crystal	symmetry	system	functional	remark	bond length H-O (at the defect) [Å]	distance H···O (to the nearest acceptor that the defect's H faces) [Å]
polar orthorhombic HfO2	Pca2_1, No. 29	Sr_Hf–H_i complex, q = -1, point group C1	RPBE at r2SCAN's lattice	the structure may be metastable in r2SCAN	0.978	2.035